DFT results

nitrogen dangling bond with three Ga neighbours plus an added F atom, near the interface of SiO2 grown on the polar faces of GaN, 1.1 Å into the GaN from interface 2, the N face, (000-1), of GaN against SiO2 | HISS (remark: one site in one model; shallow levels aren't counted; a lower structure may be missing; the passivant doesn't stay bonded at the defect; the defect moves or rebonds away from this site; the carrier is trapped on other atoms nearby) | preferred charge state in the p-type limit (Fermi level at the GaN VBM): 1 e | thermodynamically stable charge state at EF = E_CBM in GaN: -2 e